Simulation summary

Compound & Space group & Case & Theory & Substitution energy [eV] \\
\hline
MgSnIn₄S₈ & R3m & Pb_In (6-fold site), 1 out of 8 & PET-MAD-S 1.6 (machine-learned potential) & 0.63 \\